the (1 0 0) MnP-type chromium phosphide surface (thickness t = 8.0 Å) was studied in SevenNet-l3i5 (machine-learned potential), where its surface energy γ equals 2.48 J/m2. Within r²SCAN, the (11-20) rhombohedral MgCd3S2Te2 surface in R3m (thickness t = 4.3 Å) (remark: doubtful: it includes the strain energy of another functional's geometry) is found to have a surface energy γ of 0.27 J/m2. Arsenic at the tellurium position (next to 1 Mo and 2 Re) in orthorhombic MoReS2Te2 in Imm2 (substitution level 1/8) was studied in r²SCAN, where its lattice constant a equals 6.991 Å, its lattice parameter b equals 7.354 Å, its unit-cell edge length c equals 10.27 Å, its ⟨dNN⟩ (dopant site, 3-fold coordination) equals 2.640 Å and its relative change in volume per atom equals -0.824 %. Within LDA, the (0 1 0) orthorhombic GeSi4C surface in Imm2 (thickness t = 5.4 Å) is found to have a surface energy γ of 1.50 J/m2. monoclinic In2AlGaS3Se in Pm was studied in PBEsol, where its polycrystalline P-wave velocity equals 3.706 km s⁻¹, its transverse elastic wave velocity in the polycrystal equals 2.208 km s⁻¹ and its Debye characteristic temperature from elastic data equals 259.9 K. Within PBEsol, neutral antisite arsenic on the aluminum sublattice (site 2 of 3) in monoclinic Ga2Al3AsSb4 in Cm (30 atoms per supercell, pure elements as reference) (remark: doubtful) is found to have a formation energy of 1.50 eV. Within PBEsol, the (11-20) trigonal InBPAs surface in P3m1 (thickness t = 7.4 Å) is found to have a surface energy γ of 0.32 J/m2. The (11-20) surface of wurtzite ZnTe in P63mc (8.6 Å film) was studied in PBEsol, where its average nearest-neighbour interatomic distance equals 2.580 Å, its film thickness (nucleus to nucleus) equals 6.804 Å and its closest atom–atom distance equals 2.560 Å. Within r²SCAN, orthorhombic HfSi3O8 in Immm is found to have an average distance from Hf to its 6 nearest neighbors of 2.010 Å. The (100) surface of NaBiS2 in Fdd2 (10.2 Å film) was studied in PBE, where its average nearest-neighbour interatomic distance equals 2.686 Å, its film thickness (nucleus to nucleus) equals 8.011 Å and its closest atom–atom distance equals 2.577 Å. Within PBEsol, monoclinic SnPb2CGe2 in C2 is found to have an electronic density of states near the Fermi level (within about 0.4 eV) of 0.251 states/eV per atom and a mixing energy relative to Sn3CGe2 and Pb3CGe2 in the I-4m2 structure of -2.411 meV/atom. Within PBEsol, trigonal Ba3Hf2TiO9 in P-3m1 is found to have a lattice constant a of 5.791 Å and a unit-cell edge length c of 7.097 Å. the (1 1 0) tetragonal CdZnTe2 surface in I-42d (thickness t = 4.4 Å) was studied in PBE, where its electron affinity (EA) equals 3.17 eV. Within PBEsol, the (1 1 0) monoclinic calcium metavanadate surface in C2/m (thickness t = 6.9 Å) is found to have an ionization potential of 7.41 eV. Within LDA, a nanosheet of monoclinic Hf4TiS10 in C2/m (1-layer-thick film) is found to have an ionization potential of 6.39 eV. Vanadium at the sulfur position in cubic CsRbSCl6 in F-43m (substitution level 1/4) was studied in PET-OMat-S (machine-learned potential), where its substitution energy E_sub equals -5.02 eV. the (11-20) trigonal MgZn3S2Se2 surface in P3m1 (thickness t = 8.0 Å) was studied in r²SCAN+D3(BJ)-ATM (remark: doubtful: it includes the strain energy of another functional's geometry), where its surface energy γ equals 0.51 J/m2. Within PBEsol, the (1 1 0) monoclinic Na3Li3Cl4I2 surface in P2/m (thickness t = 10.4 Å) is found to have an ionization potential of 5.84 eV. Al substituting for Ge (site 2 of 3) in Ge3Si2C in P3m1 (16.7% Al) was studied in PBE, where its electronic density of states near the Fermi level (within about 0.4 eV) equals 0.151 states/eV per atom. Within PBEsol, the (11-20) trigonal In2AsSb surface in P3m1 (thickness t = 8.9 Å) is found to have an average nearest-neighbour interatomic distance of 2.666 Å, a film thickness (nucleus to nucleus) of 7.594 Å and a closest atom–atom distance of 2.600 Å. Within PBEsol, the (100) surface of Pd2GeSi in P21 (14.8 Å film) is found to have a surface energy γ of 0.82 J/m2. Within MACE-MPA-0 (machine-learned potential), orthorhombic Ti2AlAs in Imm2 is found to have a wavenumber of the lowest-lying optical phonon at the Brillouin zone centre (negative if imaginary) of 87.17 1/cm. the (1 0 0) tetragonal In5P3Bi2 surface in I-4m2 (thickness t = 4.4 Å) was studied in revPBE, where its electron affinity (EA) equals 3.32 eV. Within HSE06, the (010) surface of Ba2LaNbO6 in C2/m (12.3 Å film) is found to have an ionization potential of 5.89 eV. Selenium at the iodine position in trigonal Na3Cl2I in P-3m1 (substitution level 1/4) was studied in RPBE+D3, where its highest spin magnetic moment among all atomic sites equals 0.444 μB. the (0 1 0) monoclinic TaNbP2 surface in Cm (thickness t = 5.0 Å) was studied in PET-OMat-S (machine-learned potential), where its surface energy γ equals 2.60 J/m2. Within revPBE, trigonal K10Au2As3P in P3m1 is found to have a ΔHf of -0.43 eV atom⁻¹. Within r²SCAN, the (1 0 0) orthorhombic ZrPtGe2 surface in Pmn21 (thickness t = 8.1 Å) is found to have a surface energy γ of 1.27 J/m2. Within LDA, the (11-20) surface of Y2ScAlO6 in P-6m2 (3.5 Å film) is found to have an electron affinity (EA) of 2.72 eV. Bismuth at the germanium position in orthorhombic GeSiO4 in C2221 (substitution level 1/4) was studied in PBEsol, where its lattice constant a equals 7.081 Å, its lattice parameter b equals 7.248 Å, its unit-cell edge length c equals 7.356 Å, its ⟨dNN⟩ (dopant site, 4-fold coordination) equals 2.106 Å and its relative change in volume per atom equals 7.535 %. Within PBEsol, a (110)-oriented slab of cobalt (thickness ≈ 9 Å, Cu substituted for the outermost Co) is found to have a net spin moment of 1.15 μB per atom. Within PBEsol, platinum at the nickel position (14-fold site) in cubic Mg3Ni20B6 in Fm-3m (substitution level 1/20) is found to have a substitution energy E_sub of -0.16 eV.